Calculated properties

Formula & Space group & Case & Functional & Remark & Result \\
\hline
KCrF3 & C2/m & - & vdW-DF-cx+U & - & magnetization M 0.8 Bohr magnetons per atom \\
Sr₃P₄ & Cc, monoclinic & Si_P (8-fold site), sublattice concentration 1/16 & r2SCAN & - & a 5.873 angstrom; b-axis length 17.45 angstrom; lattice constant c 7.782 angstrom; ⟨d⟩ from the doped site to its 2 NNs 2.266 angstrom; change in average atomic volume 0.984 % \\
NaAgClBr(11-20) surface & R3m, rhombohedral & 4.1 Å thin film & LDA & - & calculated electronic band gap 2.8 eV \\
MgCdHgTe₃ & P3m1, trigonal & Sb_Te (next to 4 Mg), sublattice concentration 1/24 & PBE+D3 & doubtful: the moment doesn't fit the electron count, so bands are partly filled on this k-mesh & net spin magnetisation per cell 0.545 μB; highest spin magnetic moment among all atomic sites 0.121 μB \\